Calculated properties

DFT (LDA) predicts that a (110)-oriented surface of IrPtSc2 (space group P4/mmm, #123) (film thickness 4.5 Å) (remark: doubtful: it includes the strain energy of another functional's geometry) has a surface energy of 1.82 J/m2.

hybrid DFT (HSE06) predicts that a (010)-oriented surface of BaInPd (space group C2/m, #12) (film thickness 4.7 Å) has a density of states within about 0.2 eV of the Fermi level of 0.432 states/eV per atom.

r²SCAN+SOC gives a (110)-oriented surface of Pt2Ta (space group I4/mmm, #139) (film thickness 7.2 Å) (remark: doubtful: it includes the strain energy of another functional's geometry) a surface energy of 1.92 J/m2.

revTPSS gives Ta substituting for Sc in ScAlGe (space group P4/nmm) (1 in 8) (remark: doubtful: it includes the strain energy of another functional's geometry) a substitution energy of 1.30 eV.

r²SCAN+rVV10 predicts that a neutral missing H atom in AlCsH2 (space group Cmcm, #63) (supercell of 64 atoms) has a calculated widest gap near the Fermi level of 0.963 eV and a calculated gap between filled and empty levels of 0.963 eV.

DFT-PBEsol gives a Bi atom occupying a Pt lattice site in half-Heusler GePtTi (space group F-43m, #216) (25% Bi-doped) a net spin moment of the cell of 3.092 μB and a largest spin moment on one atom of 0.580 μB.

DFT-PBEsol predicts that Fe3MoZr2 (space group R-3m, #166) (remark: doubtful: it relaxed to a cell whose proportions differ from the given one's by over 8%) has a density of states within about 0.4 eV of the Fermi level of 1.009 states/eV per atom and a largest spin moment on one atom of 1.133 μB.

DFT-PBEsol predicts that Mg4Pt2PdIn (space group C2/m) has a density of states within about 0.4 eV of the Fermi level of 0.291 states/eV per atom.

hybrid DFT (HSE06) gives BiCu4Ge2Hf4Sb3Si2 (space group Fmm2, #42) a calculated band gap of 0.00 eV.

DFT-PBEsol predicts that a thin (110)-oriented layer of Pd2ScY (approx. thickness 7 Å, Pt instead of the outermost Pd) has a density of states within about 0.2 eV of the Fermi level of 0.662 states/eV per atom.

DFT (r2SCAN) predicts that a (100)-oriented surface of CoFe8 (space group I4/mmm, #139) (film thickness 8.4 Å) has a mean distance to the nearest neighbour of 2.439 Å, a distance between the film's outermost nuclei of 7.098 Å and a shortest distance between two atoms of 2.415 Å.

DFT (r2SCAN) predicts that a neutral Pt-on-Cu antisite defect (next to 3 Au, 3 Cu and 6 Pt) in Au2Cu4Pt3 (space group C2/m, #12) (supercell of 36 atoms) has a mean outward shift of the defect site's first shell of neighbours of 0.029 Å and a largest shift of a host atom of 0.077 Å.

r²SCAN+D3(BJ) predicts that a Ti atom occupying a Pd lattice site (site 2 of 2) in alpha-NbPd3 (1 of 27 replaced) has a density of states within about 0.4 eV of the Fermi level of 0.613 states/eV per atom.

hybrid DFT (HSE06) predicts that MoNbW2 (space group F-43m, #216) (remark: doubtful: it includes the strain energy of another functional's geometry) has a formation energy of -0.09 eV/atom.

DFT (LDA) gives BrCdCl2Cs (space group P4/mmm, #123) a mean electron effective mass of 0.19 m_e.

DFT (r2SCAN) gives the (010) surface of LiCNS (space group Pnma) (3.6 Å film) an ionization energy of 6.78 eV.

BEEF-vdW predicts that GeRu4Si (space group Pmn21, #31) has a formation energy of -0.24 eV/atom.

DFT-PBEsol predicts that a (110)-oriented surface of double perovskite Ba2INaO6 (film thickness 5.9 Å) has a calculated band gap of 2.23 eV.

DFT (r2SCAN) predicts that a neutral Cu-on-Pd antisite defect in CuPdPt2Sc4 (space group R-3m, #166) (supercell of 32 atoms) has a density of states within about 0.4 eV of the Fermi level of 0.600 states/eV per atom.

hybrid DFT (HSE06) predicts that a (110)-oriented surface of Ag5Pt4 (space group I4/mmm, #139) (film thickness 12.0 Å) has a calculated band gap of 0.00 eV.

DFT (r2SCAN) gives a (010)-oriented surface of AgNiSr3 (space group C2/m, #12) (film thickness 8.2 Å) (remark: doubtful: the cells may differ in a second way, such as a distortion that only some of them made, so their differences needn't come from the stated change) a work function of 2.38 eV.

AM05 predicts that a Hf atom occupying a Zr lattice site in Ba2O6RhZr (space group Fm-3m, #225) (1 of 4 replaced) has a density of states within about 0.4 eV of the Fermi level of 0.463 states/eV per atom, a spin polarisation near the Fermi level of -22.56 %, a net spin moment of the cell of 3.459 μB and a largest spin moment on one atom of 0.487 μB.

BEEF-vdW predicts that AlCd4Ga3Y4 (space group Imm2, #44) (remark: doubtful: it includes the strain energy of another functional's geometry) has a formation energy of -0.41 eV/atom.

DFT (r2SCAN) gives BaMg6Al2 (space group P4/mmm) a formation energy of -0.09 eV/atom.

DFT-PBEsol gives a (110) film of LaYAgCu (about 8 Å thick, with Zn for the outermost Ag) a mean distance to the nearest neighbour of 2.931 Å, a height between the outermost atoms of 5.040 Å and a distance from a replaced site to the nearest atom of the rest of the film of 2.964 Å.

hybrid DFT (HSE06) gives a (010)-oriented surface of artroeite (AlF3H2O2Pb) (film thickness 11.6 Å) a calculated band gap of 5.39 eV.

hybrid DFT (HSE06) gives a Ti atom occupying a Ga lattice site in GaNOZn (space group Pca21, #29) (1 of 8 replaced) (remark: doubtful: it includes the strain energy of another functional's geometry) a substitution energy of -1.02 eV.

N12 predicts that a Cr atom occupying a Nb lattice site (site 1 of 3) in Al2C2MoNb3 (space group P3m1, #156) (1 of 12 replaced) has a substitution energy of 1.21 eV.

DFT (r2SCAN) predicts that a Te atom occupying a N lattice site in Al6C3N2 (space group R-3m, #166) (1 of 8 replaced) has a lattice constant a of 3.314 Å, a lattice constant c of 40.93 Å and a change in volume per atom of 5.333 %.

HISS gives a (11-20)-oriented surface of Cu2GeSnY2 (space group P3m1, #156) (film thickness 6.5 Å) (remark: doubtful: it includes the strain energy of another functional's geometry) a surface energy of 1.49 J/m2.

DFT-PBEsol gives a (100)-oriented surface of Bi4SbY5 (space group Immm, #71) (film thickness 8.8 Å) a calculated band gap of 0.00 eV.

DFT (r2SCAN) gives a (101)-oriented surface of Cl4Cu2Zn (space group I-42m, #121) (film thickness 4.7 Å) an electron affinity of 3.18 eV.